DFT results

| Compound | System | Method | Remark | Result |
|---|---|---|---|---|
| substrate-free HfO2 film 12 cation layers thick, cut parallel to the (210) plane of the antipolar Pbca crystal | indices in the a, b, c = 10.0, 5.2, 5.0 Å setting, adsorbate-free | one-shot HSE06 on r²SCAN+rVV10 orbitals and geometries | not checked against measurements | surface energy (mean of both faces) 1.65 J m⁻²; relative energy ΔE referenced to monoclinic P21/c bulk 369.1 meV per cation; parent bulk phase energy with the monoclinic (P21/c) bulk set to zero 56.9 meV per cation |
| freestanding (110)-oriented monoclinic ZrO2 (P21/c) thin film with a thickness of 12 cation layers | bare surfaces | r²SCAN on r²SCAN+rVV10 geometries | not checked against measurements | surface energy (mean of both faces) 1.50 J m⁻²; relative energy ΔE referenced to monoclinic P21/c bulk 299.7 meV per cation; absolute electrostatic potential energy difference between the vacuum regions on either side of the slab 0.00 eV |